Calculated properties

According to rev-vdW-DF2, GaHgCl4 (P-1, No. 2) (species: GaCl3) has an energy to give off solid GaCl3 of 0.19 eV per formula unit of GaCl₃ and a relative mass loss Δm/m0 for the first GaCl3 release step of 42.7 %.